Relaxed structures from a DFT study of these cases:
- methoxo(methyl)bis(methylcyclopentadienyl)hafnium adsorbed on α-cristobalite SiO2(101) with 4.9 Si-H per nm²
- the reaction Si-H* + Hf(MeCp)2Me(OMe) → Si-OMe* + HfH(MeCp)2Me (Hf(MeCp)2Me(OMe) = methoxo(methyl)bis(methylcyclopentadienyl)hafnium) on α-cristobalite SiO2(101) with 4.9 Si-H per nm²
- the reaction Si-H* + Hf(MeCp)2Me(OMe) → Si-Hf(MeCp)2(OMe)* + CH4 (Hf(MeCp)2Me(OMe) = methoxo(methyl)bis(methylcyclopentadienyl)hafnium) on α-cristobalite SiO2(101) with 4.9 Si-H per nm²

They can include metastable forms and reference structures, such as a clean host or a free molecule. Learned potentials proposed many of the starting structures, and made any amorphous part.

A slab (C14H36HfO57Si32), relaxed in r2SCAN+rVV10 with the first 40 atoms held:
140
Lattice="12.8567 0 0 -2.0524 12.6918 0 0 0 30" pbc="T T F"
H 7.08 2.814 6
H 3.353 5.987 6
H -0.375 9.16 6
H 8.755 12.333 6
H 1.73 0.184 6.474
H 10.859 3.357 6.474
H 7.132 6.53 6.474
H 3.405 9.703 6.474
O 5.86 1.102 7.332
O 2.133 4.275 7.332
O 11.262 7.448 7.332
O 7.535 10.621 7.332
Si 6.589 2.542 7.355
Si 2.862 5.715 7.355
Si -0.866 8.888 7.355
Si 8.264 12.061 7.355
Si 2.254 0.294 7.843
O 9.266 0.518 7.774
Si 11.383 3.467 7.843
O 5.539 3.691 7.774
Si 7.656 6.64 7.843
O 1.812 6.864 7.774
Si 3.929 9.813 7.843
O 10.942 10.037 7.774
O 0 2.816 7.898
O 9.129 5.989 7.898
O 5.402 9.162 7.898
O 1.675 12.335 7.898
Si 5.232 0.017 8.345
O 2.383 1.84 8.29
Si 1.505 3.19 8.345
O 11.512 5.013 8.29
Si 10.634 6.363 8.345
O 7.785 8.186 8.29
Si 6.907 9.536 8.345
O 4.058 11.358 8.29
O 7.806 2.577 8.414
O 4.078 5.75 8.414
O 0.351 8.923 8.414
O 9.48 12.096 8.414
Si 9.104 1.719 8.846
Si 5.376 4.891 8.844
Si 1.65 8.067 8.843
Si 10.779 11.239 8.844
O 10.408 2.673 8.865
O 6.679 5.846 8.866
O 2.954 9.02 8.865
O -0.774 12.193 8.865
O 5.261 0.642 9.835
O 1.537 3.818 9.834
O 10.667 6.987 9.836
O 6.936 10.162 9.837
O 8.901 1.126 10.332
O 5.173 4.284 10.325
O 1.448 7.479 10.329
O 10.58 10.645 10.329
Si 4.704 0.379 11.325
O 0.227 2.115 11.326
Si 0.974 3.547 11.321
O 9.336 5.286 11.316
Si 10.095 6.714 11.319
O 5.606 8.468 11.32
Si 6.37 9.892 11.323
O 1.904 11.637 11.341
O 3.663 1.543 11.733
O -0.069 4.709 11.728
O 9.06 7.883 11.725
O 5.337 11.059 11.74
Si 9.51 1.283 11.821
Si 5.778 4.449 11.813
Si 2.046 7.631 11.82
Si -1.671 10.804 11.819
O 10.978 0.615 11.899
O 7.243 3.779 11.91
O 3.508 6.953 11.913
O -0.204 10.134 11.906
O 9.657 2.837 12.242
O 5.925 6.009 12.212
O -1.522 12.356 12.243
Si 12.486 1.006 12.345
Si 8.753 4.177 12.343
Si 5.024 7.348 12.335
O 2.203 9.181 12.26
O 5.912 0.419 12.397
O 2.178 3.583 12.398
O 11.289 6.734 12.408
O 7.572 9.91 12.405
Si 1.303 10.527 12.355
O 8.524 0.52 12.843
Si 3.487 2.73 12.829
O 4.787 3.699 12.843
Si -0.245 5.893 12.827
O 1.04 6.877 12.828
Si 8.897 9.071 12.821
O 10.19 10.042 12.833
Si 5.168 12.254 12.83
H 12.524 1.518 13.722
H 8.8 4.693 13.719
H 5.074 7.84 13.719
H 1.34 11.032 13.736
H 3.305 2.185 14.176
H -0.414 5.351 14.178
H 8.733 8.528 14.171
H 4.971 11.719 14.18
H 3.742 5.441 14.537
H 6.265 5.31 14.903
H 7.344 6.717 14.918
H 6.315 9.344 14.949
H 3.593 9.396 15.032
H 1.789 7.169 15.168
C 3.248 5.521 15.496
C 6.784 6.023 15.558
H 5.119 3.541 15.805
C 2.227 6.441 15.832
C 6.38 9.68 15.985
H 6.678 10.732 15.971
C 3.797 9.375 16.094
H 7.508 5.463 16.163
O 5.898 6.709 16.374
H 7.172 9.11 16.472
C 3.544 4.734 16.636
C 4.556 3.639 16.732
C 5.079 9.505 16.692
H 4.071 2.679 16.929
H 1.762 9.191 16.989
C 2.828 9.284 17.129
C 1.879 6.222 17.186
Hf 4.196 7.149 17.174
H 5.268 3.816 17.542
C 2.693 5.177 17.678
H 1.13 6.76 17.747
C 4.896 9.418 18.086
C 3.508 9.289 18.358
H 2.676 4.781 18.681
H 5.684 9.443 18.823
H 5.019 5.485 19.326
C 4.748 6.545 19.275
H 3.062 9.199 19.337
H 5.618 7.115 19.615
H 3.953 6.705 20.011

A slab (C14H36HfO57Si32), relaxed in r2SCAN+rVV10 with the first 40 atoms held:
140
Lattice="12.8567 0 0 -2.0524 12.6918 0 0 0 30" pbc="T T F"
H 7.08 2.814 6
H 3.353 5.987 6
H -0.375 9.16 6
H 8.755 12.333 6
H 1.73 0.184 6.474
H 10.859 3.357 6.474
H 7.132 6.53 6.474
H 3.405 9.703 6.474
O 5.86 1.102 7.332
O 2.133 4.275 7.332
O 11.262 7.448 7.332
O 7.535 10.621 7.332
Si 6.589 2.542 7.355
Si 2.862 5.715 7.355
Si -0.866 8.888 7.355
Si 8.264 12.061 7.355
Si 2.254 0.294 7.843
O 9.266 0.518 7.774
Si 11.383 3.467 7.843
O 5.539 3.691 7.774
Si 7.656 6.64 7.843
O 1.812 6.864 7.774
Si 3.929 9.813 7.843
O 10.942 10.037 7.774
O 0 2.816 7.898
O 9.129 5.989 7.898
O 5.402 9.162 7.898
O 1.675 12.335 7.898
Si 5.232 0.017 8.345
O 2.383 1.84 8.29
Si 1.505 3.19 8.345
O 11.512 5.013 8.29
Si 10.634 6.363 8.345
O 7.785 8.186 8.29
Si 6.907 9.536 8.345
O 4.058 11.358 8.29
O 7.806 2.577 8.414
O 4.078 5.75 8.414
O 0.351 8.923 8.414
O 9.48 12.096 8.414
Si 9.104 1.719 8.844
Si 5.377 4.893 8.845
Si 1.649 8.065 8.845
Si 10.779 11.239 8.844
O 10.408 2.674 8.865
O 6.68 5.846 8.865
O 2.953 9.019 8.865
O -0.774 12.194 8.865
O 5.264 0.641 9.837
O 1.534 3.814 9.838
O 10.667 6.988 9.835
O 6.934 10.162 9.836
O 8.903 1.118 10.325
O 5.175 4.299 10.33
O 1.443 7.468 10.327
O 10.581 10.649 10.331
Si 4.689 0.366 11.319
O 0.199 2.114 11.313
Si 0.959 3.542 11.32
O 9.336 5.291 11.322
Si 10.093 6.718 11.317
O 5.61 8.459 11.318
Si 6.36 9.89 11.319
O 1.875 11.633 11.313
O 3.652 1.537 11.724
O -0.076 4.71 11.732
O 9.053 7.887 11.713
O 5.323 11.055 11.73
Si 9.494 1.281 11.819
Si 5.772 4.458 11.824
Si 2.046 7.629 11.818
Si -1.679 10.805 11.824
O 10.959 0.607 11.925
O 7.237 3.786 11.919
O 3.51 6.954 11.906
O -0.217 10.135 11.932
O 9.651 2.837 12.227
O 5.922 6.011 12.246
O 2.198 9.183 12.234
Si 12.471 1.012 12.346
Si 8.75 4.178 12.344
Si 5.018 7.353 12.345
O -1.539 12.358 12.257
O 5.881 0.389 12.41
O 2.154 3.559 12.41
O 11.291 6.749 12.401
O 7.56 9.916 12.404
Si 1.301 10.527 12.352
O 8.492 0.526 12.829
Si 3.482 2.723 12.82
O 4.771 3.699 12.836
Si -0.246 5.904 12.821
O 1.05 6.871 12.835
Si 8.877 9.068 12.812
O 10.169 10.045 12.831
Si 5.152 12.239 12.831
H 12.523 1.535 13.719
H 8.808 4.685 13.724
H 5.062 7.871 13.72
H 1.369 11.043 13.725
H 3.313 2.175 14.171
H -0.427 5.368 14.172
H 8.711 8.51 14.158
H 4.985 11.698 14.182
H 8.701 12.046 14.443
H 10.382 2.106 14.82
H 1.707 0.346 14.882
H -1.681 10.705 14.859
H 8.686 1.897 15.247
H 0.958 2.875 15.397
C 8.473 12.079 15.5
C 9.706 1.856 15.639
H 12.258 3.658 15.723
C -1.191 11.15 15.711
C -0.483 12.375 15.726
C 10.003 0.507 16.201
C 0.2 3.056 16.173
H 8.91 9.994 16.17
H 9.809 2.627 16.403
C 8.558 10.987 16.407
O 12.552 1.871 16.682
H 2.718 1.946 16.847
H 0.665 3.652 16.967
C -1.16 10.62 17.022
C -0.01 12.61 17.039
Hf 12.346 0.003 17.106
H 11.24 9.698 17.349
C 9.838 0.117 17.544
H 3.924 0.833 17.489
C 2.859 1.082 17.496
C 8.154 11.442 17.672
C -0.437 11.522 17.836
H 9.498 0.758 18.343
H 2.598 1.378 18.514
H 8.138 10.867 18.585
H -0.249 11.41 18.892
C 12.383 0.258 19.346
H 0.462 0.727 19.668
H 11.568 0.913 19.667
H 10.232 12.016 19.91

A slab (C14H36HfO57Si32), relaxed in r2SCAN+rVV10 with the first 40 atoms held:
140
Lattice="12.8567 0 0 -2.0524 12.6918 0 0 0 30" pbc="T T F"
H 7.08 2.814 6
H 3.353 5.987 6
H -0.375 9.16 6
H 8.755 12.333 6
H 1.73 0.184 6.474
H 10.859 3.357 6.474
H 7.132 6.53 6.474
H 3.405 9.703 6.474
O 5.86 1.102 7.332
O 2.133 4.275 7.332
O 11.262 7.448 7.332
O 7.535 10.621 7.332
Si 6.589 2.542 7.355
Si 2.862 5.715 7.355
Si -0.866 8.888 7.355
Si 8.264 12.061 7.355
Si 2.254 0.294 7.843
O 9.266 0.518 7.774
Si 11.383 3.467 7.843
O 5.539 3.691 7.774
Si 7.656 6.64 7.843
O 1.812 6.864 7.774
Si 3.929 9.813 7.843
O 10.942 10.037 7.774
O 0 2.816 7.898
O 9.129 5.989 7.898
O 5.402 9.162 7.898
O 1.675 12.335 7.898
Si 5.232 0.017 8.345
O 2.383 1.84 8.29
Si 1.505 3.19 8.345
O 11.512 5.013 8.29
Si 10.634 6.363 8.345
O 7.785 8.186 8.29
Si 6.907 9.536 8.345
O 4.058 11.358 8.29
O 7.806 2.577 8.414
O 4.078 5.75 8.414
O 0.351 8.923 8.414
O 9.48 12.096 8.414
Si 9.104 1.719 8.846
Si 5.376 4.893 8.844
Si 1.65 8.067 8.842
Si 10.779 11.238 8.845
O 10.408 2.673 8.865
O 6.681 5.846 8.865
O 2.954 9.019 8.866
O -0.774 12.192 8.865
O 5.258 0.641 9.837
O 1.538 3.813 9.837
O 10.671 6.984 9.837
O 6.941 10.152 9.841
O 8.901 1.124 10.33
O 5.168 4.303 10.328
O 1.443 7.475 10.327
O 10.575 10.642 10.327
Si 4.696 0.35 11.323
O 0.234 2.088 11.313
Si 0.98 3.521 11.322
O 9.361 5.261 11.312
Si 10.104 6.696 11.318
O 5.632 8.425 11.309
Si 6.377 9.86 11.325
O 1.908 11.602 11.309
O -0.073 4.674 11.737
O 9.06 7.855 11.731
O 5.331 11.015 11.746
Si 9.507 1.265 11.822
O 3.647 1.496 11.753
Si 5.776 4.432 11.819
Si 2.05 7.62 11.815
Si -1.673 10.787 11.817
O 10.977 0.601 11.898
O 7.248 3.775 11.885
O 3.513 6.945 11.899
O -0.208 10.115 11.893
Si 12.486 0.99 12.341
O 9.649 2.816 12.26
Si 8.754 4.162 12.337
O 5.913 5.981 12.275
Si 5.024 7.334 12.342
O 2.193 9.164 12.269
Si 1.297 10.515 12.346
O -1.526 12.337 12.252
O 5.906 0.374 12.397
O 2.181 3.554 12.401
O 11.303 6.721 12.403
O 7.573 9.881 12.415
O 8.519 0.488 12.832
Si 3.489 2.697 12.842
O 4.8 3.643 12.824
Si -0.24 5.87 12.819
O 1.059 6.836 12.821
Si 8.901 9.045 12.825
O 10.191 10.019 12.829
Si 5.166 12.218 12.825
H 12.524 1.515 13.714
H 8.784 4.691 13.71
H 5.052 7.869 13.711
H 1.33 11.05 13.713
H 3.306 2.167 14.195
H -0.405 5.344 14.179
H 8.751 8.498 14.175
H 4.985 11.685 14.18
H 2.775 5.819 14.349
H 3.399 9.458 14.866
H 5.358 5.443 14.979
H 1.312 7.778 15.017
C 3.156 5.479 15.3
H 6.683 8.897 15.431
H 6.971 7.148 15.467
C 4.514 5.259 15.628
C 1.759 8.307 15.845
C 2.858 9.196 15.765
C 6.693 8.015 16.086
C 2.379 5.133 16.436
H 1.303 5.184 16.509
O 5.468 7.834 16.699
H 7.481 8.161 16.834
H 5.073 10.56 16.766
C 4.594 4.8 16.96
Hf 3.681 7.191 17.033
C 3.144 9.68 17.066
C 1.372 8.219 17.199
H 6.296 3.545 17.287
C 4.214 10.654 17.431
H 3.845 11.681 17.362
C 3.266 4.725 17.456
H 6.588 5.252 17.621
H 0.574 7.611 17.598
C 5.847 4.453 17.696
C 2.228 9.063 17.948
H 2.993 4.419 18.454
H 4.563 10.494 18.452
H 5.648 4.279 18.752
H 2.194 9.209 19.017
C 3.908 7.029 19.27
H 4.658 6.28 19.54
H 4.251 7.988 19.674
H 2.986 6.771 19.802

A slab (C14H36HfO57Si32), relaxed in r2SCAN+rVV10 with the first 40 atoms held:
140
Lattice="12.8567 0 0 -2.0524 12.6918 0 0 0 30" pbc="T T F"
H 7.08 2.814 6
H 3.353 5.987 6
H -0.375 9.16 6
H 8.755 12.333 6
H 1.73 0.184 6.474
H 10.859 3.357 6.474
H 7.132 6.53 6.474
H 3.405 9.703 6.474
O 5.86 1.102 7.332
O 2.133 4.275 7.332
O 11.262 7.448 7.332
O 7.535 10.621 7.332
Si 6.589 2.542 7.355
Si 2.862 5.715 7.355
Si -0.866 8.888 7.355
Si 8.264 12.061 7.355
Si 2.254 0.294 7.843
O 9.266 0.518 7.774
Si 11.383 3.467 7.843
O 5.539 3.691 7.774
Si 7.656 6.64 7.843
O 1.812 6.864 7.774
Si 3.929 9.813 7.843
O 10.942 10.037 7.774
O 0 2.816 7.898
O 9.129 5.989 7.898
O 5.402 9.162 7.898
O 1.675 12.335 7.898
Si 5.232 0.017 8.345
O 2.383 1.84 8.29
Si 1.505 3.19 8.345
O 11.512 5.013 8.29
Si 10.634 6.363 8.345
O 7.785 8.186 8.29
Si 6.907 9.536 8.345
O 4.058 11.358 8.29
O 7.806 2.577 8.414
O 4.078 5.75 8.414
O 0.351 8.923 8.414
O 9.48 12.096 8.414
Si 9.104 1.719 8.844
Si 5.376 4.892 8.846
Si 1.649 8.065 8.845
Si 10.779 11.24 8.843
O 10.409 2.672 8.866
O 6.68 5.846 8.865
O 2.953 9.02 8.865
O -0.774 12.193 8.865
O 5.267 0.642 9.836
O 1.537 3.806 9.841
O 10.66 6.991 9.835
O 6.942 10.158 9.837
O 8.898 1.123 10.328
O 5.174 4.297 10.33
O 1.447 7.472 10.33
O 10.572 10.651 10.328
Si 4.703 0.359 11.319
O 0.227 2.085 11.318
Si 0.972 3.522 11.324
O 9.357 5.263 11.304
Si 10.095 6.702 11.319
O 5.631 8.444 11.321
Si 6.385 9.874 11.323
O 1.912 11.615 11.316
O 3.658 1.515 11.736
O -0.072 4.681 11.737
O 9.041 7.846 11.746
O 5.339 11.036 11.733
Si 9.504 1.275 11.816
Si 5.778 4.445 11.821
Si 2.052 7.617 11.821
Si -1.677 10.78 11.817
O 10.968 0.601 11.907
O 7.245 3.775 11.901
O 3.52 6.951 11.899
O -0.202 10.128 11.882
O 9.652 2.825 12.249
Si 12.478 0.991 12.349
Si 8.753 4.172 12.34
O 5.926 5.996 12.252
Si 5.029 7.341 12.345
O 2.198 9.168 12.257
Si 1.303 10.514 12.338
O -1.544 12.329 12.277
O 5.906 0.388 12.401
O 2.169 3.546 12.412
O 11.302 6.727 12.394
O 7.586 9.905 12.403
O 8.518 0.503 12.837
Si 3.493 2.707 12.828
O 4.785 3.678 12.833
Si -0.239 5.881 12.82
O 1.06 6.845 12.831
Si 8.892 9.043 12.84
O 10.208 9.981 12.817
Si 5.167 12.228 12.818
H 12.508 1.524 13.72
H 8.801 4.699 13.711
H 5.066 7.861 13.72
H 1.331 11.039 13.712
H 3.326 2.163 14.179
H -0.418 5.347 14.173
H 8.712 8.506 14.19
H 4.992 11.687 14.171
H 8.165 11.981 14.353
H 10.034 2.393 14.744
H 10.784 11.837 14.933
C 8.595 11.608 15.271
H 8.202 0.635 15.616
C 9.974 11.519 15.573
H 1.442 0.758 15.661
H 1.203 2.515 15.717
C 9.734 2.242 15.771
H 11.932 3.923 16.015
C 8.756 1.325 16.232
C 1.135 1.593 16.309
C 7.88 11.099 16.386
H 6.807 11.022 16.473
H 10.746 5.037 16.699
O -0.145 1.413 16.807
C 11.235 4.069 16.84
C 10.227 2.971 16.886
C 10.125 10.98 16.87
Hf 11.007 0.552 17.098
H 1.86 1.667 17.129
H -0.871 9.941 17.079
C 8.822 10.723 17.367
C 8.683 1.438 17.632
C -1.441 10.728 17.579
H -0.814 11.622 17.606
H 11.815 4.114 17.762
C 9.594 2.452 18.033
H 8.06 0.852 18.29
H 8.598 10.321 18.343
H -1.616 10.412 18.606
H 9.774 2.771 19.047
C 11.242 0.272 19.322
H 9.995 12.263 19.56
H 11.502 1.229 19.786
H 8.287 12.601 19.825

A slab (C14H36HfO57Si32), relaxed in r2SCAN+rVV10 with the first 40 atoms held:
140
Lattice="12.8567 0 0 -2.0524 12.6918 0 0 0 30" pbc="T T F"
H 7.08 2.814 6
H 3.353 5.987 6
H -0.375 9.16 6
H 8.755 12.333 6
H 1.73 0.184 6.474
H 10.859 3.357 6.474
H 7.132 6.53 6.474
H 3.405 9.703 6.474
O 5.86 1.102 7.332
O 2.133 4.275 7.332
O 11.262 7.448 7.332
O 7.535 10.621 7.332
Si 6.589 2.542 7.355
Si 2.862 5.715 7.355
Si -0.866 8.888 7.355
Si 8.264 12.061 7.355
Si 2.254 0.294 7.843
O 9.266 0.518 7.774
Si 11.383 3.467 7.843
O 5.539 3.691 7.774
Si 7.656 6.64 7.843
O 1.812 6.864 7.774
Si 3.929 9.813 7.843
O 10.942 10.037 7.774
O 0 2.816 7.898
O 9.129 5.989 7.898
O 5.402 9.162 7.898
O 1.675 12.335 7.898
Si 5.232 0.017 8.345
O 2.383 1.84 8.29
Si 1.505 3.19 8.345
O 11.512 5.013 8.29
Si 10.634 6.363 8.345
O 7.785 8.186 8.29
Si 6.907 9.536 8.345
O 4.058 11.358 8.29
O 7.806 2.577 8.414
O 4.078 5.75 8.414
O 0.351 8.923 8.414
O 9.48 12.096 8.414
Si 9.105 1.72 8.844
Si 5.376 4.892 8.846
Si 1.649 8.065 8.845
Si 10.778 11.239 8.846
O 10.407 2.675 8.865
O 6.68 5.846 8.865
O 2.954 9.019 8.865
O -0.773 12.191 8.865
O 5.262 0.638 9.838
O 1.542 3.825 9.832
O 10.667 6.983 9.838
O 6.94 10.156 9.839
O 8.899 1.129 10.328
O 5.172 4.299 10.331
O 1.444 7.472 10.33
O 10.572 10.648 10.333
Si 4.691 0.361 11.321
O 0.23 2.094 11.28
Si 0.967 3.53 11.31
O 9.336 5.278 11.318
Si 10.095 6.704 11.318
O 5.622 8.445 11.321
Si 6.369 9.877 11.321
O 1.891 11.62 11.321
O 3.652 1.524 11.733
O -0.081 4.688 11.726
O 9.055 7.873 11.719
O 5.325 11.037 11.732
Si 9.512 1.281 11.815
Si 5.769 4.448 11.825
Si 2.042 7.62 11.824
Si -1.683 10.804 11.825
O 10.98 0.623 11.886
O 7.235 3.777 11.913
O 3.511 6.955 11.91
O -0.219 10.128 11.911
Si 12.489 1.016 12.343
O 9.645 2.832 12.254
Si 8.745 4.173 12.346
O 5.918 6 12.256
Si 5.021 7.344 12.348
O 2.187 9.172 12.257
Si 1.291 10.518 12.348
O -1.533 12.352 12.256
O 5.892 0.387 12.405
O 2.162 3.561 12.4
O 11.291 6.726 12.407
O 7.567 9.908 12.411
O 8.51 0.508 12.818
Si 3.477 2.714 12.825
O 4.774 3.682 12.838
Si -0.246 5.877 12.819
O 1.049 6.848 12.833
Si 8.89 9.056 12.816
O 10.183 10.026 12.837
Si 5.16 12.236 12.814
H 12.561 1.589 13.691
H 8.79 4.693 13.722
H 5.065 7.87 13.722
H 1.336 11.04 13.722
H 3.298 2.172 14.175
H -0.421 5.334 14.17
H 8.713 8.505 14.163
H 5 11.7 14.172
H 8.213 11.722 14.274
C 8.732 12.359 14.973
H 9.457 1.449 15.072
C 10.369 0.958 15.379
H 6.836 9.947 15.518
H 10.548 11.181 15.507
C 9.961 12.079 15.62
H 11.627 3.597 16.243
C 11.323 1.48 16.282
C 12.336 0.5 16.429
H 9.282 9.296 16.445
C 7.164 10 16.547
H 4.661 11.23 16.641
H 8.039 2.197 16.718
C 11.289 2.822 16.936
C 8.45 9.642 17.038
H 0.346 0.594 17.065
H 10.282 3.088 17.26
Hf 8.174 12.137 17.386
H 6.811 1.271 17.601
C 7.842 1.642 17.646
C 6.353 10.373 17.647
C 4.916 10.773 17.598
H 4.27 9.901 17.732
O 8.737 0.595 17.82
H 11.943 2.851 17.807
C 8.45 9.845 18.429
H 4.685 11.487 18.388
H 7.911 2.346 18.482
C 7.159 10.304 18.802
H 9.284 9.697 19.095
H 10.382 12.076 19.245
C 9.417 12.592 19.21
H 11.678 0.973 19.278
H 6.848 10.579 19.799
H 8.87 12.309 20.115

A slab (C14H36HfO57Si32), relaxed in r2SCAN+rVV10 with the first 40 atoms held:
140
Lattice="12.8567 0 0 -2.0524 12.6918 0 0 0 30" pbc="T T F"
H 7.08 2.814 6
H 3.353 5.987 6
H -0.375 9.16 6
H 8.755 12.333 6
H 1.73 0.184 6.474
H 10.859 3.357 6.474
H 7.132 6.53 6.474
H 3.405 9.703 6.474
O 5.86 1.102 7.332
O 2.133 4.275 7.332
O 11.262 7.448 7.332
O 7.535 10.621 7.332
Si 6.589 2.542 7.355
Si 2.862 5.715 7.355
Si -0.866 8.888 7.355
Si 8.264 12.061 7.355
Si 2.254 0.294 7.843
O 9.266 0.518 7.774
Si 11.383 3.467 7.843
O 5.539 3.691 7.774
Si 7.656 6.64 7.843
O 1.812 6.864 7.774
Si 3.929 9.813 7.843
O 10.942 10.037 7.774
O 0 2.816 7.898
O 9.129 5.989 7.898
O 5.402 9.162 7.898
O 1.675 12.335 7.898
Si 5.232 0.017 8.345
O 2.383 1.84 8.29
Si 1.505 3.19 8.345
O 11.512 5.013 8.29
Si 10.634 6.363 8.345
O 7.785 8.186 8.29
Si 6.907 9.536 8.345
O 4.058 11.358 8.29
O 7.806 2.577 8.414
O 4.078 5.75 8.414
O 0.351 8.923 8.414
O 9.48 12.096 8.414
Si 9.104 1.719 8.846
Si 5.376 4.893 8.845
Si 1.65 8.066 8.843
Si 10.779 11.239 8.844
O 10.408 2.673 8.865
O 6.68 5.847 8.865
O 2.954 9.02 8.865
O -0.774 12.192 8.866
O 5.264 0.632 9.841
O 1.53 3.818 9.835
O 10.668 6.986 9.836
O 6.941 10.162 9.836
O 8.902 1.123 10.33
O 5.175 4.299 10.33
O 1.442 7.477 10.326
O 10.577 10.642 10.329
Si 4.701 0.349 11.325
O 0.231 2.089 11.306
Si 0.966 3.529 11.319
O 9.361 5.272 11.324
Si 10.114 6.702 11.324
O 5.644 8.441 11.318
Si 6.38 9.879 11.32
O 1.907 11.602 11.324
O 3.655 1.506 11.738
O -0.09 4.669 11.748
O 9.07 7.865 11.736
O 5.333 11.032 11.739
Si 9.508 1.271 11.821
Si 5.782 4.443 11.821
Si 2.054 7.602 11.814
Si -1.675 10.795 11.818
O 10.975 0.602 11.901
O 7.25 3.778 11.898
O 3.53 6.952 11.874
O -0.211 10.122 11.914
Si 12.483 0.999 12.342
O 9.655 2.823 12.252
Si 8.759 4.168 12.345
O 5.929 5.994 12.259
Si 5.032 7.339 12.336
O 2.186 9.15 12.278
O -1.526 12.344 12.252
O 5.901 0.378 12.409
O 2.176 3.558 12.391
O 11.318 6.734 12.4
O 7.584 9.909 12.4
Si 1.303 10.506 12.353
O 8.517 0.503 12.834
Si 3.489 2.709 12.819
O 4.791 3.67 12.831
Si -0.236 5.869 12.841
O 1.086 6.798 12.814
Si 8.896 9.058 12.82
O 10.194 10.026 12.838
Si 5.169 12.227 12.829
H 12.529 1.524 13.714
H 8.795 4.686 13.721
H 5.054 7.864 13.711
H 1.343 11.034 13.727
H 3.309 2.179 14.171
H -0.418 5.333 14.192
H 8.719 8.519 14.173
H 4.996 11.685 14.181
H -0.993 8.864 14.327
H -1.118 11.769 14.746
H 1.608 8.59 14.942
C -0.594 8.424 15.228
C 0.775 8.268 15.55
H 9.808 10.189 15.748
H 3.13 10.081 15.814
C -1.388 11.674 15.788
H 2.957 0.536 15.869
H 2.993 11.835 16.042
C 11.507 7.885 16.302
C 10.438 10.854 16.317
H 10.431 7.846 16.367
C 2.862 10.864 16.538
H 1.901 1.737 16.613
C 2.325 0.736 16.736
C 0.879 7.652 16.817
C -0.81 12.409 16.856
O 1.564 10.714 17.001
H 2.586 6.392 17.106
Hf -0.203 9.946 17.146
C -0.441 7.42 17.277
H 2.887 8.095 17.446
H 3.575 10.813 17.369
C 2.144 7.299 17.528
H 2.962 0.745 17.62
C 10.422 11.026 17.712
C -1.437 11.984 18.042
H -0.7 6.976 18.226
H 9.78 10.516 18.413
H 1.963 7.116 18.587
H -1.197 12.326 19.037
C -0.135 9.532 19.361
H 0.64 8.8 19.609
H -1.076 9.156 19.777
H 0.108 10.451 19.904

A slab (CH18O57Si32), relaxed in r2SCAN+rVV10 with the first 40 atoms held:
108
Lattice="12.8567 0 0 -2.0524 12.6918 0 0 0 30" pbc="T T F"
H 7.08 2.814 6
H 3.353 5.987 6
H -0.375 9.16 6
H 8.755 12.333 6
H 1.73 0.184 6.474
H 10.859 3.357 6.474
H 7.132 6.53 6.474
H 3.405 9.703 6.474
O 5.86 1.102 7.332
O 2.133 4.275 7.332
O 11.262 7.448 7.332
O 7.535 10.621 7.332
Si 6.589 2.542 7.355
Si 2.862 5.715 7.355
Si -0.866 8.888 7.355
Si 8.264 12.061 7.355
Si 2.254 0.294 7.843
O 9.266 0.518 7.774
Si 11.383 3.467 7.843
O 5.539 3.691 7.774
Si 7.656 6.64 7.843
O 1.812 6.864 7.774
Si 3.929 9.813 7.843
O 10.942 10.037 7.774
O 0 2.816 7.898
O 9.129 5.989 7.898
O 5.402 9.162 7.898
O 1.675 12.335 7.898
Si 5.232 0.017 8.345
O 2.383 1.84 8.29
Si 1.505 3.19 8.345
O 11.512 5.013 8.29
Si 10.634 6.363 8.345
O 7.785 8.186 8.29
Si 6.907 9.536 8.345
O 4.058 11.358 8.29
O 7.806 2.577 8.414
O 4.078 5.75 8.414
O 0.351 8.923 8.414
O 9.48 12.096 8.414
Si 9.103 1.719 8.846
Si 5.376 4.892 8.845
Si 1.649 8.065 8.845
Si 10.779 11.239 8.845
O 10.408 2.673 8.866
O 6.68 5.847 8.865
O 2.954 9.019 8.865
O -0.774 12.193 8.865
O 5.261 0.647 9.832
O 1.54 3.818 9.834
O 10.665 6.988 9.836
O 6.94 10.165 9.833
O 8.9 1.124 10.331
O 5.175 4.298 10.33
O 1.446 7.473 10.331
O 10.579 10.646 10.331
Si 4.712 0.379 11.324
O 0.236 2.112 11.326
Si 0.982 3.545 11.322
O 9.368 5.282 11.339
Si 10.113 6.716 11.326
O 5.639 8.469 11.34
Si 6.385 9.902 11.324
O 1.924 11.633 11.345
O 3.667 1.538 11.737
O -0.062 4.705 11.734
O 9.071 7.877 11.74
O 5.351 11.066 11.738
Si 9.517 1.273 11.818
Si 5.788 4.454 11.817
Si 2.062 7.626 11.818
Si -1.659 10.799 11.817
O 10.987 0.609 11.886
O 7.255 3.785 11.893
O 3.531 6.959 11.887
O -0.19 10.136 11.889
O 9.661 2.825 12.247
O 5.939 6.009 12.238
O 2.21 9.176 12.25
O -1.515 12.352 12.246
Si 12.492 1.001 12.339
Si 8.762 4.168 12.347
Si 5.035 7.348 12.341
O 5.929 0.434 12.383
O 2.186 3.58 12.4
O 11.323 6.756 12.397
O 7.6 9.935 12.392
Si 1.315 10.522 12.354
O 8.544 0.5 12.844
Si 3.501 2.73 12.827
O 4.799 3.696 12.84
Si -0.224 5.899 12.824
O 1.08 6.856 12.84
Si 8.908 9.077 12.821
O 10.213 10.032 12.84
Si 5.166 12.262 12.82
H 12.52 1.512 13.718
H 8.794 4.674 13.728
H 5.064 7.846 13.725
H 1.334 11.025 13.734
H 3.317 2.193 14.178
H -0.411 5.359 14.174
H 8.713 8.546 14.175
O 4.87 11.71 14.304
H 5.941 9.995 14.783
C 5.819 11.029 15.116
H 6.792 11.528 15.092
H 5.443 11.029 16.138
